Calculations on NbO5Ta in Pm (pressurized to 6 GPa) with DFT (PBEsol) yield a computed lowest direct band-gap energy E_dir of 2.840 eV.